Computed values

Formula  System  Method  r_min(S–C), charge state q = +2 [Å]  Magnitude of the S displacement from its lattice site for defect charge +2 [Å]  r_min(S–C), charge state q = +1 [Å]  Magnitude of the S displacement from its lattice site for defect charge +1 [Å]  r_min(S–C), charge state q = 0 [Å]  Magnitude of the S displacement from its lattice site for defect charge 0 [Å]
cubic diamond (C)  substitutional sulfur impurity (S_C)  r2SCAN  1.69  0.00  1.70  0.09  1.70  0.20